r²SCAN+rVV10 gives Hf2N2S(0001) [P-3m1] on a GdVO4(100) [I41/amd] substrate a work of separation of 1.20 J m⁻², a minimum atom–atom distance between film and substrate of 2.08 Å and a potential step due to the interface dipole of 0.387 eV.
r²SCAN+rVV10 with HSE06 band edges predicts that the Er2O2Se(01-11) [P-3m1]/SnO2(101) [P42/mnm] heterointerface (remark: 4f levels left out) has an Ev(film) - Ev(substrate) of 2.14 eV and an Ec(film) - Ec(substrate) of 2.26 eV.
r²SCAN+rVV10 gives NbN(100) [Fm-3m] on a Pd2Si(10-10) [P-62m] substrate a minimum atom–atom distance between film and substrate of 2.17 Å and a contact potential difference Φ(film) − Φ(substrate) of -1.52 eV.
r²SCAN+rVV10 with HSE06 band edges gives the ZnS(110) [F-43m]/LaFeO3(001) [Pnma] heterointerface, fit 2 an Ev(film) - Ev(substrate) of 1.10 eV and an Ec(film) - Ec(substrate) of 0.846 eV.
r²SCAN+rVV10 with HSE06 band edges predicts that the ZnF2(110) [P42/mnm]/ZnO(10-10) [P63mc] heterointerface has an Ev(film) - Ev(substrate) of -1.65 eV and an Ec(film) - Ec(substrate) of 1.99 eV.
r²SCAN+rVV10 gives 1L ZrS2/Rh(111) (remark: the sheet didn't stay whole) a rigid work of separation of 2.41 J m⁻², an equilibrium interlayer distance deq of 2.00 Å, a contact work function of 5.21 eV and a change in vacuum level upon adsorption of the 2D material of 0.141 eV.
HSE06 with spin–orbit coupling gives Ga0.6875In0.3125As/Al0.4375Ga0.5625As0.75Sb0.25 (substrate: GaAs(001)) an Ec(second layer) - Ec(first layer) of 0.630 eV, an Ev(first layer) - Ev(second layer) of -0.0551 eV, a calculated energy gap of the first layer of 0.878 eV and a calculated energy gap of the second layer of 1.45 eV.
r²SCAN+rVV10 with HSE06 band edges predicts that I4/mcm SrS2(100) on Fm-3m SrSe(100), fit 2 has an Ev(film) - Ev(substrate) of 0.897 eV and an Ec(film) - Ec(substrate) of 0.333 eV.